First-principles data

## CO<sub>2</sub>* on Al-terminated RuAl(100)
r2SCAN+rVV10//rev-vdW-DF2 results
remark: the same calculation in rev-vdW-DF2 missed its lab check
adsorption energy (negative if bound): -1.78 eV
formation energy (against H2O(g), CH4(g) and H2(g)): 0.54 eV

## EtNH2 adsorbed on amorphous SiO2 with 4.1 OH per nm², coverage 0.69 per nm², intact
rev-vdW-DF2//r2SCAN+rVV10 results
remark: the same calculation in r2SCAN+rVV10 missed its lab check; one small patch, and a learned potential made the glass; the surface is metastable, as it has a lower form
adsorption energy (negative if bound): -1.12 eV